{"formula": "Cs2Cd3F8", "sg": "C2/m, #12", "xc": "HSE06 hybrid DFT", "computed E_gap [eV]": 5.81}
{"formula": "Lu3TaO7", "sg": "C2221, #20", "xc": "HSE06 hybrid DFT", "computed E_gap [eV]": 5.05}
{"formula": "germanium", "sg": "P42/mnm, #136", "xc": "HSE06 hybrid DFT", "computed E_gap [eV]": 1.56}
{"formula": "La4AsP2", "sg": "Cmcm, #63", "xc": "r2SCAN+rVV10", "computed E_gap [eV]": 0.00}
{"formula": "C4H3N3O4", "sg": "P21/c, #14", "xc": "HSE06 hybrid DFT", "computed E_gap [eV]": 3.80}
{"formula": "RbKSiSeS2", "sg": "C2/m", "xc": "HSE06 hybrid DFT", "computed E_gap [eV]": 3.41}
{"formula": "Li2YPuO6", "sg": "R-3, #148", "xc": "r2SCAN meta-GGA", "computed E_gap [eV]": 2.14}
{"formula": "MgGa2As2", "sg": "P2/m, #10", "xc": "HSE06 hybrid DFT", "computed E_gap [eV]": 0.00}